Calculated properties

## MgP4O8 (space group P-1)
r²SCAN+D3(BJ) results
remark: doubtful
average electron effective mass: 5.20 m_0